Calculated properties

[PBEsol on rescaled r2SCAN geometries] additional O atom in a-Ti42C17N41, in one cell, at the most stable site, with nearby atoms Ti 1.87, Ti 1.99, Ti 2.01, Ti 2.25 Å away, without zero-point energy (remark: not checked against measurements; a learned potential made the glass): energy of solution per solute atom at the most favorable site with respect to gas-phase triplet O2 = -3.55 eV
[RPBE on r2SCAN geometries] ScAl (space group Pm-3m), Ta migration by the vacancy mechanism, on Al's site, paired with a vacancy of Al (remark: not checked against measurements; the whole cell distorts, so it may depend on the cell's size; an upper bound; activation energies built on it missed their lab check): barrier to long-range 3D migration = 2.55 eV, maximum saddle-point energy of the dopant-moving jumps, with the lowest dopant–vacancy pair as zero = 2.10 eV
[DD-r2SCAN] alpha-quartz SiO2 (space group P3221), C on O's site next to Ga on Si's site, in its lowest form at each charge (remark: the supercell may bias an open shell's anisotropy; not checked against measurements): lowest eigenvalue of the elastic dipole tensor in charge state 0 (positive for lattice expansion) = -15.7 eV, second-largest principal component of the elastic dipole tensor for charge state 0 (positive if the defect expands the lattice) = 0.9 eV, P_1 in the 0 charge state (elastic dipole principal values ordered P_1 ≥ P_2 ≥ P_3, positive for dilatation of the crystal) = 16.5 eV
[rev-vdW-DF2] adsorbed SiH2Cl2 on Si-terminated TaSi2(10-12) carrying 6.5 pre-adsorbed I per nm², 1.53 nm² cell (remark: this method missed its lab check on clean surfaces; the surface itself rearranges; an adsorbed state may be short-lived; it may split as it lands; the search may have missed a lower arrangement of the layer): chemisorption or physisorption energy (negative if bound) = -0.35 eV
[r2SCAN on HSE06 geometries] 4H-silicon carbide, N interstitial defect adjacent to S incorporated on the C sublattice (N_i–S_C), 4H polytype, charge 0, spin 1/2, on the hexagonal site of C, about C1 symmetry, nucleus: N with 1 S at 1.59 Å and 2 Si at 1.71 to 1.73 Å, part of the defect, 3.07 Å from the atom with the most spin (remark: this charge is never the stable one): Voronoi spin population of the atom = 0.000 electrons
[ωB97M-V/C-PCM//B3LYP-D4 with no outer waters] aqueous equilibrium [La(H2O)9]³⁺ + Br⁻ ⇌ [LaBr(H2O)7]²⁺ + 2 H2O (remark: the same calculation in ωB97M-V/SMD missed its lab check): log₁₀ K_bind (25 °C) = -0.4
[rev-vdW-DF2] the reaction Al(CH3CH(CH2)CH3)2(CH3)* → Al(CH3CH(CH2)CH3)(CH3)* + CH3CH(CH2)CH3* on Al-terminated D023-ZrAl3(110) (remark: this method puts whole depositions too far uphill): reaction energy at infinite separation of the adsorbed species = -0.13 eV
[hybrid DFT (HSE06)] wurtzite zinc oxide, Li incorporated on the Zn sublattice adjacent to Li incorporated on the Zn sublattice (Li_Zn–Li_Zn), charge -1, spin 1/2, about C1 symmetry, nucleus: Li with 4 O at 1.92 to 2.04 Å, part of the defect, 2.04 Å from the atom with the most spin: ⁷Li isotropic hyperfine coupling constant = -2.60 MHz, anisotropic ⁷Li hyperfine constant b (A∥ = a + 2b) = 2.84 MHz, ⁷Li quadrupolar coupling constant C_Q = -0.17 MHz, Voronoi spin population of the atom = -0.001 electrons
[r2SCAN+rVV10] wz-GaN alloyed with P at an anion fraction of 2.08%, stress-free, Ga48PN47 cell: V per cation = 22.91 Å3, c/a ratio = 1.629, ⟨u⟩ = 0.3766
[LAK on r2SCAN geometries] amorphous phase of In-Ga-Zn-O with 1:2:1 cation stoichiometry, In atom (bonded to 5 O at 2.06 to 2.39 Å), defect-free, quenched sample 6 (remark: such values missed their lab check, which had only other elements; a learned potential made the glass): quadrupole coupling constant C_Q of ¹¹⁵In = -320 MHz
[DFT (r2SCAN)] barium stannate (BaSnO3) (space group Pm-3m, cubic), (100) cleavage, cubic perovskite structure, cut between atomic planes 2.07 Å apart, with Ba and O outermost on one side and Sn and O on the other: decohesion energy without relaxation at a separation of 0.15 Å beyond the equilibrium interplanar spacing = 0.109 J m⁻², decohesion energy without relaxation at a separation of 0.3 Å beyond the equilibrium interplanar spacing = 0.346 J m⁻², decohesion energy without relaxation at a separation of 0.41 Å beyond the equilibrium interplanar spacing = 0.550 J m⁻², decohesion energy without relaxation at a separation of 0.45 Å beyond the equilibrium interplanar spacing = 0.625 J m⁻², decohesion energy without relaxation at a separation of 0.6 Å beyond the equilibrium interplanar spacing = 0.900 J m⁻², decohesion energy without relaxation at a separation of 0.8 Å beyond the equilibrium interplanar spacing = 1.229 J m⁻²
[DFT (r2SCAN)] polar orthorhombic (Pca21) HfO2 with Y on 6.25% of the cation sites and Mo on 3.12% of the cation sites, stress-free, one quasi-random Hf29Y2MoO64 cell, single domain, axis 1 the long one and 3 along the polarization as counted from fluorite (remark: not checked against measurements): C11 = 344 GPa, C22 = 393 GPa, C33 = 391 GPa, C23 = 126 GPa, C13 = 100 GPa, C12 = 128 GPa
[G0W0@ωB97X-D3(BJ)//ωB97X-D3(BJ)] gaseous Li(OAc), name: (acetato)lithium (remark: not checked against measurements): ionisation energy of occupied level 2, counted from the highest, degenerate levels grouped = 10.6 eV, ionisation energy of occupied level 3, counted from the highest, degenerate levels grouped = 13.1 eV, ionisation energy of occupied level 4, counted from the highest, degenerate levels grouped = 13.8 eV, ionisation energy of occupied level 5, counted from the highest, degenerate levels grouped = 15.3 eV, ionisation energy of occupied level 6, counted from the highest, degenerate levels grouped = 15.5 eV, ionisation energy of occupied level 7, counted from the highest, degenerate levels grouped = 17.4 eV
[DD-PBE0 on r2SCAN geometries] an extra Rh atom in amorphous SiBCN with 8% H, mean over cells' lowest sites (remark: not checked against measurements; the glass is a bond-switching model; the guest binds to a flaw of the glass in some cells; charge or spin leaves the guest in some cells): (+/-) level relative to the valence band maximum = 2.36 eV
[hybrid DFT (HSE06)] O on N's site with added H near the interface of pseudomorphic Al0.25Ga0.75N on GaN(0001), 4.2 Å into the GaN from interface 1, the Ga face, (0001), of GaN against Al0.25Ga0.75N (remark: one site in one model; the passivant doesn't stay bonded at the defect): net spin polarization N↑ − N↓ in charge state +2 = 0.00 μB
[r2SCAN+rVV10] MoO2Cl2 adsorbed on fluorinated bixbyite In2O3(111), with 10.1 F per nm², coverage 0.56 per nm², intact (remark: one of several forms of this termination; at best metastable, as a reacted form is lower in r2SCAN+rVV10): shortest bond from adsorbate Cl to surface In = 2.54 Å, shortest bond from adsorbate O to surface In = 2.46 Å, shortest bond from adsorbate Mo to surface O = 2.39 Å, shortest bond from adsorbate Mo to surface F = 2.09 Å, largest Δd(Mo-Cl) on adsorption = 0.260 Å, largest Δd(Mo-O) on adsorption = 0.034 Å